Calculated properties

amorphous SiO2 slab carrying 4.1 F atoms per nm² of surface, etch step (*O)2SiF2 + CF4(g) → (*O)SiF3 + *OCF3 (CF4 breaking the Si-O back bond; once the site has reacted with 1 HF), at the Si that starts bonded to F at 1.56, F at 1.57, O at 1.60 and O at 1.60 Å, whose 1.60 Å bond breaks, 1.45 nm² cell
functional: rev-vdW-DF2//r2SCAN+rVV10
remark: r2SCAN+rVV10 missed its lab check on barriers; one patch of a glass that a learned potential made; one site of one small amorphous model; the surface is metastable, as it has a lower form
activation barrier (from the adsorbed state): 3.03 eV
transition-state energy (relative to the separated reactants): 2.81 eV
reverse barrier: 3.04 eV
overall barrier (largest rise from any state to a later one): 3.03 eV

zero-bias junction of FE HfO2(001) (Pca2_1) with Ti-terminated TiN(111) on both sides, 8 cation planes thick, rock-salt TiN strained to fit the film, abrupt single-domain model, polarization counted from cubic fluorite, with 1/2 O removed for each outermost cation at its top interface, polarized toward the top interface
functional: TASK on r2SCAN+rVV10 geometries
remark: the same calculation in HSE06 missed its lab check; electrons in the film probably pin an interface's barrier
electron barrier (interface that the polarization points away from): 1.36 eV
electron barrier (interface that the polarization points toward): 0.39 eV
hole barrier (interface that the polarization points away from): 4.44 eV
hole barrier (interface that the polarization points toward): 5.41 eV

fluorinated monoclinic HfO2(-111), with 18.3 F per nm², C atom (bonded to H, 2 C and Zr; one of 5 alike) of intact adsorbed ZrCp(NMe2)3, coverage 0.76 per nm²
functional: r2SCAN ΔSCF on r2SCAN+rVV10 geometries
remark: not checked against measurements; the surface is metastable, as it has a lower form; partly dissociated, with a bond stretched by over 18%; a bond of the surface opens
core-level C 1s binding-energy shift (relative to C bonded to H, 2 C and Zr in gaseous ZrCp(NMe2)3): 1.28 eV
initial-state part of the C 1s shift (relative to C bonded to H, 2 C and Zr in gaseous ZrCp(NMe2)3): 2.02 eV
final-state (screening) part of the C 1s shift (relative to C bonded to H, 2 C and Zr in gaseous ZrCp(NMe2)3): -0.74 eV

wurtzite AlN (P63mc, No. 186), defect pair of a substitutional scandium impurity at the aluminum site and a substitutional boron impurity at the aluminum site (Sc_Al–B_Al), charge -1, spin 1/2, about C1 symmetry, nucleus: N with 1 B at 1.55 Å, 2 Al at 1.91 to 1.93 Å and 1 Sc at 2.11 Å, 2.11 Å from the atom with the most spin
functional: DD-PBE0 on HSE06 geometries
isotropic ¹⁴N hyperfine coupling a: 25.1 MHz
axial ¹⁴N hyperfine coupling b (A∥ = a + 2b): 1.71 MHz
quadrupole coupling eQVzz/h of ¹⁴N: -1.67 MHz
net spin on the atom (in its Voronoi cell): 0.054 electrons

amorphous In-Ga-Zn oxide (In:Ga:Zn = 2:1:3), O atom (neighbours Ga at 1.89 Å (which has 5 O), Zn at 2.07 Å (4 O), In at 2.13 Å (5 O); 2.5 Å from the defect) at interstitial H (charge -1; as H on metal; nearest metals In at 1.8 Å, Ga at 1.9 Å, Zn at 2.5 Å, Zn at 3.2 Å and In at 3.3 Å)
functional: r2SCAN
remark: not checked against measurements; a learned potential made the glass; usually not the lowest form at this charge; includes a lasting rearrangement of the glass; without the cell's charged background, about 0.2 eV higher per unit of positive charge; with the core hole its sign may differ
initial-state O 1s binding-energy shift (relative to its element's mean in the defect-free film): -0.60 eV
initial-state O 1s binding-energy shift (relative to the same atom without the defect): -0.45 eV

zircon (ZrSiO4), platinum in an interstitial position (Pt_i)
functional: r2SCAN with HSE06 band edges
remark: a lower state may be missing; a charge may not be stable
zero phonon line (electron capture at charge +1): 3.53 eV
relaxation energy (electron capture at charge +1): 1.54 eV
mean phonon energy (electron capture at charge +1): 60 meV
lower bound on the Huang Rhys factor (electron capture at charge +1): 25.6
classical barrier to nonradiative capture (electron capture at charge +1): 0.64 eV
emission width at 300 K (electron capture at charge +1): 0.79 eV

beta-Si3N4, substitutional mercury impurity at the silicon site (Hg_Si), charge 0, spin 1, about Cs symmetry, nucleus: N with 3 Si at 1.72 to 1.73 Å, 4.79 Å from the atom with the most spin, mean of 2 alike
functional: r2SCAN on HSE06 geometries
remark: in a test radical the isotropic part was over 25% off the all-electron value
isotropic ¹⁴N hyperfine coupling a: 2.68 MHz
axial ¹⁴N hyperfine coupling b (A∥ = a + 2b): 1.77 MHz

amorphous In-Ga-Zn-O (In:Ga:Zn = 3:1:1), metal with a share of the trapped electrons at an O vacancy (charge 0)
functional: LAK ΔSCF on r2SCAN geometries
remark: not checked against measurements; a learned potential made the glass; some sites may ionize in a larger cell; some sites aren't minima in HSE06; some sites include a lasting rearrangement of the glass
core-level In 3d binding-energy shift (relative to its element's mean in the defect-free film, mean over the 8 sites where it's bonded to 5 O): -0.36 eV

ordered Hf0.5Zr0.5O2 (Pc, No. 7), defect pair of a vacancy on the oxygen sublattice and a substitutional silicon impurity at the hafnium site (V_O–Si_Hf), polar orthorhombic phase, Hf and Zr in alternate (001) planes, charge -1, spin 1/2, on the O site with 2 Hf and 1 Zr at a mean 2.11 Å, about C1 symmetry, nucleus: Si with 2 O at 1.72 to 1.73 Å, part of the defect and with the most spin
functional: HSE06
remark: the isotropic part lacks core polarization
isotropic ²⁹Si hyperfine coupling a: -604 MHz
axial ²⁹Si hyperfine coupling b (A∥ = a + 2b): -57.1 MHz

amorphous In-Ga-Zn-O (In:Ga:Zn = 2:3:1), O atom (neighbours Ga at 1.90 Å (which has 4 O), Ga at 1.90 Å (4 O), Zn at 2.00 Å (4 O), Zn at 2.15 Å (4 O)), defect-free, quenched sample 8
functional: HSE06 ΔSCF on r2SCAN geometries
remark: not checked against measurements; a learned potential made the glass
core-level O 1s binding-energy shift (relative to its element's mean in the defect-free film): 0.87 eV

h-BN (P63/mmc), C on N's site next to O on N's site, at the measured lattice, charge 0
functional: r2SCAN
remark: such values missed their lab check
initial-state N 1s binding-energy shift from the perfect crystal (one atom 2.2 Å from the defect's centre, the lower in value of 2 sorts there): 0.02 eV
initial-state N 1s binding-energy shift from the perfect crystal (one atom 2.2 Å from the defect's centre, the higher in value of 2 sorts there): 0.09 eV
initial-state N 1s binding-energy shift from the perfect crystal (mean over 2 atoms 3.3 Å from the defect's centre): 0.52 eV
initial-state N 1s binding-energy shift from the perfect crystal (mean over 2 atoms 3.4 Å from the defect's centre): -0.41 eV
initial-state N 1s binding-energy shift from the perfect crystal (one atom 3.7 Å from the defect's centre): 0.56 eV
initial-state N 1s binding-energy shift from the perfect crystal (one atom 3.8 Å from the defect's centre): -0.47 eV

gaseous Te(vinyl)2, name: divinyltellurium
functional: G0W0@ωB97X-D3(BJ)//ωB97X-D3(BJ)
remark: not checked against measurements
binding energy of occupied level 8 (counted from the highest, with levels of like energy grouped): 16.0 eV
binding energy of occupied level 9 (counted from the highest, with levels of like energy grouped): 17.8 eV
binding energy of occupied level 10 (counted from the highest, with levels of like energy grouped): 19.2 eV
binding energy of occupied level 11 (counted from the highest, with levels of like energy grouped): 20.4 eV
binding energy of occupied level 12 (counted from the highest, with levels of like energy grouped): 24.3 eV
binding energy of occupied level 13 (counted from the highest, with levels of like energy grouped): 24.7 eV